Calculated properties

According to RPBE//r2SCAN+rVV10, the reaction O-AlMeCl* + NH2 → O-AlCl(CH2)* + NH3 (hydrogen abstraction by a radical; following O-H* + AlMe2Cl → O-AlMeCl* + CH4; the grafted Al is bonded to one O and one OH of the surface) on α-cristobalite SiO2(101) surface with 4.9 single silanol groups/nm² (simulation cell of area 1.63 nm²) (remark: not checked against measurements; no other adsorption site was searched) has an E(pre-reaction complex) − E(surface) − E(gas-phase reactant) of 0.00 eV.
At the r2SCAN+rVV10 level, the etch step (*Si)3Si(CH3) + HF(g) → (*Si)2SiF(CH3) + *SiH (HF breaking the Si-Si back bond) on H/Si(111) at a coverage of one H on every top-layer Si atom (in-plane cell area of 1.15 nm²) (remark: not checked against measurements) shows an E_ads = E(surface + reactant) − E(surface) − E(reactant) of -0.17 eV and an energy of the product state with respect to the non-interacting reactants of -0.21 eV.
At the r2SCAN+rVV10 level, the reaction Si(SiH3)4(g) → Si(SiH3)3* + SiH3* (dissociative adsorption) at two bonded surface atoms (bare Ge and bare Ge) on Ge(110) surface with all other surface sites capped by H (surface supercell of 1.36 nm²) (remark: not checked against measurements) shows an adsorption energy before reaction, E(adsorbed) − E(separated) of -0.57 eV and an overall reaction energy, from the separated reactants to the product of -1.82 eV.
At the HSE06-D3(BJ)//r2SCAN+rVV10 level, the etch step (*N)SiF3 + PF3(g) → *N(PF2) + SiF4(g) (PF3 breaking the last Si-N back bond; once the site has reacted with 2 HF) on (0001) face of beta-Si3N4 carrying 6.0 NH2 and 6.0 NH groups per square nanometer (in-plane cell area of 1.50 nm²) (remark: not checked against measurements) shows an E_ads = E(surface + reactant) − E(surface) − E(reactant) of -0.33 eV, an energy of the separated products relative to the separated reactants of 0.06 eV, a reaction energy from separated reactants to separated products at the most favorable site found of -0.14 eV and a reaction energy before product desorption (relative to isolated reactants) of -0.20 eV.